Calculated properties

clean Si(001)-(2×1) surface, band of the Ge-H stretch of GeH bonded to three Si (one mode per cell) at the reacting site after the step SiH3CH3(g) → SiH2CH3* + H* (at neighbouring atoms of two dimers in one row (bare Ge and bare Ge)), 2.4 nm² cell | rev-vdW-DF2 (remark: not checked against measurements; the product may have lower forms) | infrared intensity (per cell, field normal to the surface): 17 km/mol
α-cristobalite SiO2(101) with 4.9 single silanols per nm², band of the Si-O stretch of OH bonded to Si (mixed with the motion of the slab's own bonds; one mode per cell) at the reacting site after the step O-Hf(C5H5)(NMe2)2* → O-HfH(C5H5)(NMe2)* + MeN=CH2 (earlier: HfCp(NMe2)3 binds at O-H and loses NMe2 as HNMe2), 1.6 nm² cell | r²SCAN+rVV10 (remark: not checked against measurements; the product may have lower forms) | infrared intensity (per cell, field normal to the surface): 57 km/mol